DFT results

| crystal | case | functional | maximum Mo–P bond distance in the adsorbate [Å] | maximum F–P bond distance in the adsorbate [Å] |
|---|---|---|---|---|
| adsorbed Mo(PF3)6 on the Si-terminated (110) surface of Mo3Si at a preadsorbed Si coverage of 8.9 atoms nm⁻² | 2.03 nm² cell | rev-vdW-DF2 | 2.38 | 1.58 |